First-principles data

Ga$_{10}$AlInSb$_8$As$_4$ (P1) by DFT-LDA (remark: doubtful: it includes the strain energy of another functional's geometry) => energy of mixing from Ga5AlSb4As2 and Ga5InSb4As2 in the Cm structure -0.266 meV/atom